DFT results

grain-boundary Cl in bcc W, S3 (111)[11̄0] symmetric tilt boundary, W substitutional site, 1.3 Å off the boundary plane, 1 solute/0.70 nm²
functional: r2SCAN
remark: this method missed its lab check
E_seg relative to a substitutional site in bulk W (negative if bound): -2.07 eV